Simulation summary

## clean α-Fe2O3(01-12), reaction Fe* + SiF4(g) → [1 Si in Fe's place, with 1 F adsorbed]* + FeF3(g) at a top Fe atom (originally bonded to 5 O), 1.35 nm² cell
rev-vdW-DF2//r2SCAN+rVV10 results
remark: not checked against measurements; a state may be metastable
ΔE_rxn of the conversion: 2.62 eV

## bare bixbyite Y2O3(111), reaction Y* + GeCl4(g) → [1 Ge in Y's place, with 1 Cl adsorbed]* + YCl3(g) at a top Y atom (originally bonded to 5 O), 1.94 nm² cell
RPBE//r2SCAN+rVV10 results
remark: not checked against measurements
ΔE_rxn of the conversion: -0.50 eV

## bare CaO(100), reaction Ca* + SiF4(g) → [1 Si in Ca's place, with 2 F adsorbed]* + CaF2(g) at a top Ca atom (originally bonded to 5 O), 1.37 nm² cell
HSE06-D3(BJ)//r2SCAN+rVV10 results
remark: not checked against measurements
ΔE_rxn of the conversion: 0.40 eV

## clean h-La2O3(0001), reaction La* + WCl6(g) → [1 W in La's place, with 3 Cl adsorbed]* + LaCl3(g) at a top La atom (originally bonded to 6 O), 1.20 nm² cell
HSE06-D3(BJ)//r2SCAN+rVV10 results
remark: not checked against measurements
ΔE_rxn of the conversion: -6.35 eV

## bare MnO(100), reaction Mn* + NbF5(g) → [1 Nb in Mn's place, with 3 F adsorbed]* + MnF2(g) at a top Mn atom (originally bonded to 5 O), 1.35 nm² cell
ωB97M-V//r2SCAN+rVV10 results
remark: not checked against measurements
ΔE_rxn of the conversion: 0.17 eV